[DFT (LDA)] CdNiS2 [Fd-3m]: enthalpy of formation = -0.42 eV atom⁻¹
[DFT-PBE] Ga2AlNSb2 [P3m1]: enthalpy of formation = 0.09 eV atom⁻¹
[DFT-PBE] TaP4 [P4/mmm] (remark: doubtful: it includes the strain energy of another functional's geometry): enthalpy of formation = -0.24 eV atom⁻¹
[PET-OMat-S (machine-learned potential)] In4AlP3Sb2 [R3m]: enthalpy of formation = -0.14 eV atom⁻¹
[r2SCAN+D3(BJ)] Si5C7 [Cm] (remark: doubtful: it includes the strain energy of another functional's geometry): enthalpy of formation = 0.40 eV atom⁻¹
[DFT (r2SCAN)] Ti2NbCN2 [Amm2]: enthalpy of formation = -1.49 eV atom⁻¹
[DFT (LDA)] Ge2BiInS5 [P3m1] (remark: doubtful: it includes the strain energy of another functional's geometry): enthalpy of formation = -0.45 eV atom⁻¹
[SevenNet-0+D3(BJ) (machine-learned potential)] Sc6AlN7 [Immm]: enthalpy of formation = -1.99 eV atom⁻¹
[SevenNet-l3i5 (machine-learned potential)] PtIrGeSi [Pm]: enthalpy of formation = -0.56 eV atom⁻¹
[PET-OMat-S (machine-learned potential)] Fe2RuNiB2 [Fmm2]: enthalpy of formation = -0.16 eV atom⁻¹
[DFT (LDA)] AlB7Sb8 [P-6m2] (remark: doubtful: it includes the strain energy of another functional's geometry): enthalpy of formation = 0.93 eV atom⁻¹
[RPBE] CdPbSi2O7 [C2] (remark: doubtful: it includes the strain energy of another functional's geometry): enthalpy of formation = -1.84 eV atom⁻¹